the reaction CH3OH* → CH3O* + H* on Ru(0001) precovered with 1.9 (Cp) per nm², 1.59 nm² cell; harmonic transition-state theory on RPBE//rev-vdW-DF2; log10 k$_b$ (s⁻¹ per site, unit coverages) at 300 °C: 5.1